First-principles data

delafossite CoO2Pt; r2SCAN; density of electronic states g(E) within roughly 0.2 eV on either side of the Fermi level: 0.131 states/eV per atom
ordered Sn0.5Si0.5STe0.5Se0.5, nanosheet; HSE06 (remark: doubtful: this k-mesh is coarse for a metal); WF: 4.86 eV
LaC2, (001) film, about 13 Å thick; r2SCAN; WF: 3.86 eV
MoP, (11-20)-oriented film, about 10 Å thick, with antimony in place of the outermost phosphorus; PBEsol; calculated band gap: 0.00 eV
C11b AlCr2 (110) surface, 6.2 Å slab; LDA (remark: doubtful); density of electronic states g(E) within roughly 0.2 eV on either side of the Fermi level: 0.837 states/eV per atom
Al2AsInSb2 [P3m1]; PBE; E_form: -0.17 eV atom⁻¹
AgCl5Li4 [I4/mmm]; PBEsol (remark: without LO-TO splitting); highest Γ-point phonon frequency: 365 1/cm
Al2GaIn3S3Se3 [Cm]; PBE+D3(BJ); density: 4.407 g/cm3; average nearest-neighbor distance: 2.487 Å; lattice parameter a: 6.573 Å; lattice parameter b: 11.38 Å; c-axis lattice parameter: 16.14 Å; conventional-cell β: 90.00 deg